DFT results

V_Al defect in the interface region of Al$_{2}$O$_{3}$ on Al$_{0.25}$Ga$_{0.75}$N(0001), 4.1 Å deep in Al$_{0.25}$Ga$_{0.75}$N from interface 2, the N-polar (000$\bar{1}$) face of Al$_{0.25}$Ga$_{0.75}$N in contact with Al$_{2}$O$_{3}$, 4-fold N coordinated | HSE06 hybrid DFT (remark: one site in one model; this method missed its lab check) | isotropic N-14 hyperfine coupling of the atom with the most spin (charge state -1): 18.7 MHz
an O vacancy with added N near the interface of amorphous HfO2 on amorphous InGaZn4O7, 0.2 Å into the amorphous HfO2 from interface 1 | HSE06 hybrid DFT (remark: one site in one model; this method missed its lab check) | isotropic N-14 hyperfine coupling of the atom with the most spin (charge state +4): 47.7 MHz
N on O's site near the interface of amorphous Al2O3 on amorphous InGaZnO4, 0.4 Å into the amorphous Al2O3 from interface 2, at a site bonded to 2 Al + 2 In | HSE06 hybrid DFT (remark: one site in one model; this method missed its lab check) | isotropic N-14 hyperfine coupling of the atom with the most spin (charge state +4): 45.1 MHz
O vacancy whose neighbors include 2 N in place of 2 O, near the interface of a-SiO$_{2}$ on a-InGaZnO$_{4}$, distance from interface 1 into the amorphous InGaZnO$_{4}$: 6.4 Å | HSE06 hybrid DFT (remark: one site in one model; this method missed its lab check) | isotropic N-14 hyperfine coupling of the atom with the most spin (charge state +3): 34.3 MHz